First-principles data

crystal	symmetry	system	theory	remark	largest shift of a host atom [Å]
ordered Hf1.5Zr0.5CTe	P3m1	neutral N interstitial, 32-atom cell	DFT (r2SCAN)	-	0.167
Mg2ScZn9	C2/m	neutral B interstitial, 36-atom cell	DFT (r2SCAN)	-	0.544
InMnTiS3	Cmcm	neutral In interstitial, 36-atom cell	DFT (PBEsol)	not the ground state	2.324
Sr2In	P31m	neutral In interstitial, 27-atom cell	DFT (r2SCAN)	-	1.236